B-doped wurtzite AlN with B on 8.33% of cation sites, confined to alternate (0001) planes, fully relaxed Al₄₄B₄N₄₈ supercell
functional: DFT (PBEsol)
basal-plane static dielectric constant at fixed strain: 8.79
κ33 (static, fixed strain): 10.01

wurtzite-structure AlN containing 16.7 at.% calcium and 16.7 at.% zirconium relative to total cations, (0001) film, εxx = εyy = -1%, single SQS cell (Al₃₂Ca₈Zr₈N₄₈)
functional: r2SCAN meta-GGA
remark: not checked against measurements
basal-plane static dielectric constant at fixed strain: 10.17
κ33 (static, fixed strain): 13.11